crystal	space group	system	method	result	experimental value
LiIO3	P63	-2% biaxial strain in the (0001) plane	PBE	static dielectric constant 8.3	unstrained LiIO3 (P63): static permittivity = 6.6 (for longitudinal-wave transducer element)
tetragonal TaVSe5	No. 107	-	PBEsol	magnetic moment 0.02 μB/atom	-